When H_i in Al2Sn(BO3)2F2 [I4_1/amd] is calculated with r²SCAN with HSE06 band edges, the ZPL (h⁺ capture at q = -1) is 2.75 eV and the relaxation energy E_rel (hole capture, initial charge -1) is 2.19 eV.
When V_O in sinoite (Si2ON2) is calculated with r²SCAN with HSE06 band edges (remark: further charges may be stable), the no-phonon line energy for electron trapping by the defect in charge state +2 is 5.07 eV, the relaxation energy for electron capture in charge state +2 is 2.17 eV, the mean phonon energy ħω for electron capture at q = +2 is 56 meV, the Huang–Rhys factor (lower bound) for electron capture in the +2 charge state is 38.4, the classical nonradiative multiphonon (NMP) barrier for electron capture in charge state +2 is 0.97 eV and the luminescence band maximum for radiative capture of an electron by the defect with charge +2 is 2.90 eV.